Calculated properties

At the DFT (LDA) level, Sc2Te2Se in Immm (remark: doubtful: it includes the strain energy of another functional's geometry) shows an E_f of -1.35 eV atom⁻¹. According to BEEF-vdW, Al6Se3S2 in No. 166 (remark: doubtful: it includes the strain energy of another functional's geometry) has an E_f of -0.40 eV atom⁻¹. According to PET-OMat-S (machine-learned potential), NaSnH in No. 11 has an E_f of -0.12 eV atom⁻¹. At the PET-OMat-S (machine-learned potential) level, PbSn2Se2Te in No. 36 shows an E_f of -0.41 eV atom⁻¹. At the SevenNet-l3i5 (machine-learned potential) level, Al2Ti2O7 in C2/m shows an E_f of -2.92 eV atom⁻¹. At the r2SCAN+SOC level, Y4AsSb2Se in No. 10 shows an E_f of -1.69 eV atom⁻¹. At the DFT-HSE06 level, BaSr4Ca4 in I4/mmm shows an E_f of 0.01 eV atom⁻¹. At the DFT-PBEsol level, CoNi2Cu2 in No. 44 shows an E_f of 0.06 eV atom⁻¹. At the DFT-HSE06 level, HfAuMn in No. 107 (remark: not the ground state) shows an E_f of -0.31 eV atom⁻¹. According to DFT-HSE06, ZrAl5C4 in P3m1 has an E_f of 0.06 eV atom⁻¹. At the DFT-PBEsol level, HgIn2S4 in I-4 shows an E_f of -0.46 eV atom⁻¹. At the DFT-PBEsol level, TaHf2Cr4Mo in No. 47 shows an E_f of 0.29 eV atom⁻¹.